PET-OMAD-S+D3(BJ) (machine-learned potential) predicts that C6H4N2Se [P21/c] (at 3 GPa) (remark: without LO-TO splitting) has a top zone-centre optical mode of 3122 cm^-1.